Calculated properties

GGA-PBEsol run on (010) As1 In3 P1 Sb1 surface in Imm2, 8.9 Å film (remark: doubtful: it includes the strain energy of another functional's geometry) finished: surface energy = 0.5 J/m2
SevenNet-l3i5 (machine-learned potential) run on (10-10) hexagonal Pd2Ge surface in P-62m, 5.8 Å film finished: surface energy = 1.0 J/m2
DFT-LDA run on (0001) layered hexagonal aluminium nitride surface, 14.6 Å film (remark: doubtful: it includes the strain energy of another functional's geometry) finished: surface energy = 1.2 J/m2
GGA-PBE run on (100) Bi1 Cu1 O1 Te1 surface in P4/nmm, 6.1 Å film finished: surface energy = 0.4 J/m2
PET-MAD-S 1.6 (machine-learned potential) run on (010) titanium diarsenide surface in Pnnm, 16.4 Å film finished: surface energy = 0.9 J/m2
r²SCAN run on (100) B1 C1 Ti2 surface in P21/m, 13.1 Å film finished: surface energy = 1.7 J/m2
PET-MAD-S 1.6 (machine-learned potential) run on Ta-W compound TaW in Cmmm, (010) surface, 9.3 Å film finished: surface energy = 2.9 J/m2
PET-MAD-S 1.6 (machine-learned potential) run on Si2CGe in P3m1, (11-20) surface, 5.2 Å film finished: surface energy = 0.8 J/m2
PET-OMat-S (machine-learned potential) run on (0001) C1 N1 Zr3 surface in R-3, 21.1 Å film finished: surface energy = 2.6 J/m2
GGA-PBEsol run on (100) lead dibromide surface in P42/mnm, 7.0 Å film finished: surface energy = 0.1 J/m2
AM05 run on (100) lutetium nickel borocarbide surface in I4/mmm, 6.9 Å film (remark: doubtful: it includes the strain energy of another functional's geometry) finished: surface energy = 2.7 J/m2
GGA-PBE run on HfZrC2 in R-3m, (10-10) surface, 4.8 Å film finished: surface energy = 3.9 J/m2
GGA-PBE run on (111) α-lithia surface, 10.7 Å film finished: surface energy = 0.5 J/m2
r²SCAN+D4 run on (11-20) As1 Ga3 Sb2 surface in P3m1, 8.6 Å film (remark: doubtful: it includes the strain energy of another functional's geometry) finished: surface energy = 0.6 J/m2
r²SCAN+rVV10 run on LaRu2P2 (lanthanum ruthenium phosphide) in I4/mmm, (101) surface, 7.5 Å film (remark: doubtful: it includes the strain energy of another functional's geometry) finished: surface energy = 1.8 J/m2
MACE-MPA-0 (machine-learned potential) run on (0001) hcp lanthanum metal surface in P63/mmc, 8.9 Å film finished: surface energy = 0.6 J/m2